First-principles data

| Formula | Space group | Theory | Result |
|---|---|---|---|
| monoclinic RbCeTiSe4 | P2_1/m | r2SCAN+rVV10 | quadrupole coupling size (Ti) 17.2 MHz; highest NQR line (Ti) 3.56 MHz |
| cubic NiPdZnIn | F-43m | DFT-r2SCAN | mean Bader charge (Ni) -0.23 e; mean Bader charge (Pd) -0.66 e; mean Bader charge (Zn) 0.34 e; mean Bader charge (In) 0.55 e |
| orthorhombic C10H10Cl6N2Pt | Ibam | r2SCAN+rVV10 | field gradient Vzz (N) 1.57 ×10²¹ V/m²; field gradient's asymmetry (N) 0.57; quadrupole coupling size (N) 0.774 MHz; highest NQR line (N) 0.692 MHz |
| trigonal TlCrSnCl6 | P312 | DFT-HSE06 | theoretical least direct gap 2.57 eV; theoretical band gap with spin-orbit coupling 2.49 eV |